First-principles data

| compound | space group | functional | remark | result |
|---|---|---|---|---|
| cubic HfO2(110)/cubic SrZrO3(110) heterostructure | - | r2SCAN+rVV10 with HSE06 band edges | - | valence band offset E_v(HfO2) − E_v(SrZrO3) 0.344 eV; conduction band offset E_c(HfO2) − E_c(SrZrO3) 0.927 eV |
| SrS(100) with a SnF3(100) overlayer | - | r2SCAN+rVV10 | - | work of separation (WoS) 0.504 J/m^2; closest atomic contact across the interface 2.42 angstrom; interfacial dipole 1.19 eV |
| SrTiO3(110) with a KTaO3(110) overlayer, fit 2 | - | r2SCAN+rVV10 | - | work of separation (WoS) 3.08 J/m^2; closest atomic contact across the interface 1.97 angstrom; interfacial dipole -0.0422 eV |
| RhGe/InAlP2(001) stack | - | r²SCAN | - | energy per unit interface area 0.797 J/m^2 |
| two-layer Ta2Se slab | - | r2SCAN+rVV10 | - | interfacial normal stiffness 72.3 GPa/nm; interfacial shear stiffness 32.9 GPa/nm; interlayer distance between facing atomic planes 2.78 angstrom |
| BaZrO3(110)/Cu3TaTe4(110) heterostructure, fit 2 | - | r2SCAN+rVV10 with HSE06 band edges | - | valence band offset E_v(BaZrO3) − E_v(Cu3TaTe4) -2.54 eV; conduction band offset E_c(BaZrO3) − E_c(Cu3TaTe4) 0.503 eV |
| MoS2 on GeS | - | HSE06 with r2SCAN's spin-orbit shift | - | calculated energy gap of GeS 2.38 eV; calculated energy gap of MoS2 2.07 eV |
| P6/mmm LaZn5(10-10) on C2/m Al2O3(100) | - | r2SCAN+rVV10 with HSE06 band edges | this method failed a lab check: a barrier's change between two metals on one substrate | Schottky barrier Φ_n 1.60 eV; Schottky barrier Φ_p 5.03 eV |
| BP(110) with a SrRuO3(100) overlayer | - | r2SCAN+rVV10 | - | closest atomic contact across the interface 1.42 angstrom; interfacial dipole -0.511 eV |
| LaOI on PdSe2 | - | r2SCAN+rVV10 | - | E_bind 11.4 meV Å⁻²; interlayer distance 3.51 angstrom; interfacial dipole -0.113 eV |
| CaSO4(100)/hexagonal MoTe2(0001) heterostructure | - | r2SCAN+rVV10 with HSE06 band edges | - | valence band offset E_v(CaSO4) − E_v(MoTe2) -3.74 eV; conduction band offset E_c(CaSO4) − E_c(MoTe2) 3.27 eV |
| Sc5Co2In4 | No. 55 | r²SCAN | - | net magnetic moment μ 0.00 Bohr magnetons per atom |
| Ag(111)/orthorhombic perovskite-type NaTaO3(010) stack | - | r2SCAN+rVV10 | - | interfacial distance 2.51 angstrom |
| BaTiO3/LaGaO3 on BaTiO3(001) | - | a dielectric-dependent hybrid with spin–orbit coupling | - | valence band offset E_v(BaTiO3) − E_v(LaGaO3) 0.335 eV; calculated energy gap of BaTiO3 3.19 eV; calculated energy gap of LaGaO3 5.45 eV |
| CsAgO(101) with a Ta(110) overlayer | - | r2SCAN+rVV10 | this method failed a lab check: work of separation | work of separation (WoS) 2.17 J/m^2 |
| GaSb(110)/tetragonal ZrO2(100) heterostructure | - | r2SCAN+rVV10 with HSE06 band edges | - | valence band offset E_v(GaSb) − E_v(ZrO2) 3.88 eV; conduction band offset E_c(GaSb) − E_c(ZrO2) -1.20 eV |
| BaIrGa6 | No. 123 | r²SCAN | - | shear modulus G 37 GPa; Young modulus 96 GPa |
| β-(Al0.25Ga0.75)2O3/β-AlGaO3 on β-(Al0.25Ga0.75)2O3(−201) | - | a dielectric-dependent hybrid with spin–orbit coupling | this method failed a lab check: barrier for holes | valence band offset E_v(β-(Al0.25Ga0.75)2O3) − E_v(β-AlGaO3) 0.166 eV |
| Y4PuSe5 | No. 71 | r²SCAN | - | largest site-resolved magnetic moment 5.15 μ_B; magnetisation μ_0M 0.00 T; magnitude of the spin polarisation P at the Fermi energy 0.00 %; magnetic energy difference ΔE = E_other − E_FM (lowest-energy other order) -35 meV per magnetic atom |
| Fm-3m LaP(100) on P21/c Ag2SiS3(001) | - | r2SCAN+rVV10 | - | work of separation (WoS) 0.942 J/m^2; closest atomic contact across the interface 2.41 angstrom; interfacial dipole -1.24 eV |
| Rh(111) on Sr-ended SrHfO3(010) (orthorhombic perovskite structure) | - | r2SCAN+rVV10 | - | interfacial distance 2.31 angstrom |
| P63mc PbI2(0001) [4H polytype] on R-3m RbSmO2(0001), fit 2 | - | r2SCAN+rVV10 with HSE06 band edges | 4f levels left out | valence band offset E_v(PbI2) − E_v(RbSmO2) -1.94 eV; conduction band offset E_c(PbI2) − E_c(RbSmO2) -4.62 eV |
| monolayer GaS stacked on monolayer WS2 | - | r2SCAN+rVV10 | - | E_bind 15.1 meV Å⁻²; interlayer distance 3.49 angstrom; interfacial dipole -0.0359 eV |
| KAlF4(001)/CaO(100) heterostructure | - | r2SCAN+rVV10 with HSE06 band edges | - | valence band offset E_v(KAlF4) − E_v(CaO) -3.46 eV; conduction band offset E_c(KAlF4) − E_c(CaO) 0.923 eV |
| Mg(0001)/rock salt-type MgO(001) stack | - | r2SCAN+rVV10 with HSE06 band edges | - | Schottky barrier Φ_n 2.84 eV |
| WN(0001) with a Pd(111) overlayer, fit 3 | - | r2SCAN+rVV10 | - | work of separation (WoS) 5.43 J/m^2; closest atomic contact across the interface 2.45 angstrom; work function difference (Pd minus WN) -0.0381 eV |
| YGe(001)/InPO4(011) interface | - | r2SCAN+rVV10 with HSE06 band edges | this method failed a lab check: a barrier's change between two metals on one substrate | Schottky barrier Φ_n 0.872 eV; Schottky barrier Φ_p 3.66 eV |
| Pa-3 MgTe2(100) on R-3c TeO3(01-12) | - | r2SCAN+rVV10 with HSE06 band edges | - | valence band offset E_v(MgTe2) − E_v(TeO3) 1.96 eV; conduction band offset E_c(MgTe2) − E_c(TeO3) 0.558 eV |
| monolayer WTeSe stacked on monolayer MoS2 | - | HSE06 with r2SCAN's spin-orbit shift | - | calculated energy gap of MoS2 2.07 eV; calculated energy gap of WTeSe 1.49 eV |
| Ta2C(0001)/CaGa4O7(100) interface | - | r2SCAN+rVV10 with HSE06 band edges | this method failed a lab check: a barrier's change between two metals on one substrate | Schottky barrier Φ_n 0.566 eV; Schottky barrier Φ_p 3.92 eV |
| AlInP2(001) [zincblende (100)]/PbClF(001) heterostructure | - | r2SCAN+rVV10 with HSE06 band edges | - | valence band offset E_v(AlInP2) − E_v(PbClF) 2.56 eV; conduction band offset E_c(AlInP2) − E_c(PbClF) 0.464 eV |
| Si3Ge(110) [diamond structure (100)] with a Sr3Ti2O7(001) overlayer | - | r2SCAN+rVV10 | - | closest atomic contact across the interface 1.68 angstrom; interfacial dipole -3.86 eV |